With optB88-vdW//rev-vdW-DF2, we obtain for an adlayer of NH on Al-terminated D023-ZrAl3(110) (1.47 nm² cell) (remark: not checked against measurements; the surface itself rearranges) a mean energy of formation per adsorbate from NH₃(g) and H₂(g) at 12.2 per nm² of -0.99 eV and a mean energy of formation per adsorbate from NH₃(g) and H₂(g) at 14.3 per nm² of -0.89 eV.
Calculations on B/Rh(100) adlayer system with atomic B (1.16 nm² cell) with optB88-vdW//rev-vdW-DF2 (remark: the surface itself rearranges; may be far too high, as forms that rebuild the surface were set aside) yield a mean energy of formation per adsorbate from BH₃(g) and H₂(g) at 23.2 per nm² of -1.35 eV.
Calculations on an adlayer of Cp on Al/Cu-terminated θ-CuAl2(101) (1.88 nm² cell) with r²SCAN+rVV10//rev-vdW-DF2 (remark: not checked against measurements; lies above a mixture of thinner and denser layers in rev-vdW-DF2) yield a mean energy of formation per adsorbate from CH₄(g) and H₂(g) at 2.7 per nm² of 5.98 eV.
With RPBE//rev-vdW-DF2, we obtain for an adlayer of Al(CH₃) on the Al termination of Ni₂Al₃(10-11) (1.21 nm² cell) (remark: not checked against measurements; at best metastable in rev-vdW-DF2; a forced packing, past saturation) an adsorbate formation energy averaged over the layer, 11.6 nm⁻², with chemical potentials set by Al(s), CH₄(g) and H₂(g) of 1.24 eV.
Calculations on Si/Ir(100) adlayer system with atomic Si (1.19 nm² cell) with RPBE//rev-vdW-DF2 yield a mean energy of formation per adsorbate from SiH₄(g) and H₂(g) at 0.8 per nm² of -2.11 eV, a mean energy of formation per adsorbate from SiH₄(g) and H₂(g) at 2.5 per nm² of -2.12 eV, a mean energy of formation per adsorbate from SiH₄(g) and H₂(g) at 5.0 per nm² of -2.00 eV, a mean energy of formation per adsorbate from SiH₄(g) and H₂(g) at 6.7 per nm² of -1.93 eV, a mean energy of formation per adsorbate from SiH₄(g) and H₂(g) at 10.1 per nm² of -1.31 eV and a mean energy of formation per adsorbate from SiH₄(g) and H₂(g) at 16.8 per nm² of -0.78 eV.